## Ni2O6SbY (R3)
r²SCAN+U results
DOS effective mass m_d* of the conduction band: 0.35 m_0
CB effective density of states at room temperature: 5.3e+18 cm^-3
separation between the lowest conduction band and the next one of the same spin: 0.71 eV
energy distance to the bottom of the conduction band of opposite spin: 0.02 eV
effective hole mass: 7.4 m_0
valence-band density-of-states effective mass: 14 m_0

## CsH4Rb3 (I4/mmm)
r²SCAN+rVV10 results
DOS effective mass m_d* of the conduction band: 0.79 m_0
CB effective density of states at room temperature: 1.8e+19 cm^-3
energy separation between the two lowest conduction bands: 0.28 eV
effective hole mass: 0.97 m_0
valence-band density-of-states effective mass: 1.5 m_0
effective density of states in the valence band at room temperature: 4.4e+19 cm^-3

## As2CsGa2O7Rb (Imm2)
r²SCAN results
DOS effective mass m_d* of the conduction band: 1.9 m_0
CB effective density of states at room temperature: 6.6e+19 cm^-3
energy separation between the two lowest conduction bands: 0.80 eV
effective hole mass: 3.0 m_0
valence-band density-of-states effective mass: 8.6 m_0
effective density of states in the valence band at room temperature: 6.4e+20 cm^-3

## Ba2Br8CrRb (P2/m)
r²SCAN+U+rVV10 results
DOS effective mass m_d* of the conduction band: 12 m_0
CB effective density of states at room temperature: 1.1e+21 cm^-3
separation between the lowest conduction band and the next one of the same spin: 0.12 eV
effective hole mass: 2.6 m_0
valence-band density-of-states effective mass: 5.7 m_0
effective density of states in the valence band at room temperature: 3.4e+20 cm^-3